Compound & Method & Remark & First moment of the d-projected DOS of top-layer Ir, relative to the Fermi level [eV] & First moment of the d-projected DOS of top-layer Ti, relative to the Fermi level [eV] \\
\hline
Ir(111) surface alloy with 25 at.% Ti in the outermost layer & r²SCAN+rVV10 & the added element's arrangement is assumed & -2.15 & 0.80 \\